Calculated properties

Crystal & Space group & Functional & Volume [Å³/atom] \\
\hline
orthorhombic NbZr$_{2}$TiN$_{4}$ & Pmm2 & r2SCAN meta-GGA & 11.0 \\